Task: estimate the DFT (r2SCAN) result for the neutral point defect Ti_Ge in natisite-type Na2TiGeO5 (36-atom cell, from the pure elements).
Answer: formation energy E_f -4.15 eV

Task: estimate the vdW-DF-cx result for the neutral point defect V_Si (site 1 of 2) in trigonal Nb3WSi2C6 in P3m1 (36-atom cell, from the pure elements) (remark: doubtful: it includes the strain energy of another functional's geometry).
Answer: formation energy E_f 4.35 eV

Q: What does DFT-PBEsol give for the neutral point defect Rh_Co in cubic RhCoAl2 in Fm-3m (32-atom cell, from the pure elements)?
A: The formation energy E_f is -0.98 eV.

Task: estimate the r²SCAN+SOC result for the neutral point defect V_Sr in tetragonal SrPtZn in P4/nmm (24-atom cell, from the pure elements).
Answer: formation energy E_f 2.88 eV

Q: What does hybrid DFT (HSE06) give for the neutral point defect V_Se (site 3 of 4) in trigonal Cd3SSe2 in P3m1 (36-atom cell, from the pure elements) (remark: doubtful: it includes the strain energy of another functional's geometry)?
A: The formation energy E_f is 3.13 eV.

Q: What does TM give for the neutral point defect Cr_Mn in rhombohedral Mn2Cr3GaS8 in R-3m (28-atom cell, from the pure elements) (remark: doubtful: it includes the strain energy of another functional's geometry)?
A: The formation energy E_f is 0.85 eV.

Task: estimate the DFT-PBEsol result for the neutral point defect V_P (next to 4 Ga) in tetragonal ordered In0.4Ga0.6P in I-4m2 (30-atom cell, from the pure elements).
Answer: formation energy E_f 3.50 eV

Q: What does rMS-RPBEl give for the neutral point defect V_As in monoclinic La6As2P3S in C2/m (36-atom cell, from the pure elements) (remark: doubtful: it includes the strain energy of another functional's geometry)?
A: The formation energy E_f is 3.45 eV.

Q: What does WC give for the neutral point defect Ga_As in orthorhombic Ba2GaAsP in Pmmn (30-atom cell, from the pure elements) (remark: doubtful: it includes the strain energy of another functional's geometry)?
A: The formation energy E_f is 1.99 eV.

Q: What does DFT (r2SCAN) give for a neutral Mg vacancy (10-fold site) in Ba2Mg6Ge3 in P31m (33-atom cell, from the pure elements)?
A: The formation energy E_f is 1.21 eV.

Task: estimate the SevenNet-l3i5 (machine-learned potential) result for the neutral point defect V_F in rhombohedral potassium hexafluoroosmate(V) in R-3 (24-atom cell, from the pure elements).
Answer: formation energy E_f 3.60 eV

Task: estimate the DFT (r2SCAN) result for the neutral point defect Hf_Sn in rhombohedral Mg2HfSnO6 in R3 (40-atom cell, from the pure elements).
Answer: formation energy E_f -5.66 eV

Q: What does GAM give for the neutral point defect C_i in tetragonal Ru2CoAl3 in P4/nmm (24-atom cell, from the pure elements) (remark: doubtful: it includes the strain energy of another functional's geometry)?
A: The formation energy E_f is 2.80 eV.

Q: What does PET-OMat-S (machine-learned potential) give for the neutral point defect N_i in tetragonal HfRh2Ga in P4/mmm (32-atom cell, from the pure elements)?
A: The formation energy E_f is 0.47 eV.

Q: What does DFT (r2SCAN) give for the neutral point defect Ru_V in tetragonal NbVRu2 in P4/mmm (32-atom cell, from the pure elements)?
A: The formation energy E_f is 2.17 eV.

Q: What does PET-OMAD-S (machine-learned potential) give for a neutral Ag vacancy (site 5 of 5) in Ag12Zn3Al in P4/mmm (32-atom cell, from the pure elements)?
A: The formation energy E_f is 0.81 eV.